Within EAM (force field), the (010) surface of CoNi3Al3 (Imm2) (8.8 Å film) is found to have a surface energy of 1.48 J/m2.
The (100) surface plane of Cd2SnSiAs4 (I-4, no. 82) (9.0 Å film) was studied in PET-OMat-S (machine-learned potential), where its surface energy equals 0.56 J/m2.